At the G0W0+BSE level, Na4HF3 (Pm-3m) shows a binding energy of the lowest direct exciton of 1.666 eV, an energy of the lowest bright exciton of 7.741 eV and a refractive index at 589 nm with excitons of 1.439.

According to HSE06+BSE, C4H9PO4Se (Pc, No. 7) has a binding energy of the lowest direct exciton of 2.413 eV and a refractive index at 589 nm with excitons of 1.784.

At the HSE06+BSE level, RbMgBiCl6 (P312, No. 149) (at a pressure of 1.5 GPa) shows a binding energy of the lowest direct exciton of 1.155 eV, an energy of the lowest bright exciton of 3.933 eV, an onset of strong absorption (10 per μm) of 3.836 eV, a reflectance at 589 nm of 11.30 % and a refractive index at 589 nm of 2.013.

According to HSE06+BSE, scheelite-type SrMoO4 (I41/a) (at 8 GPa) has a binding energy of the lowest direct exciton of 1.561 eV, an energy of the lowest bright exciton of 4.056 eV and a refractive index at 589 nm with excitons of 2.019. In the lab, SrMoO4 (scheelite, I41/a) at ambient pressure shows a refractive index of 1.94 (single crystal).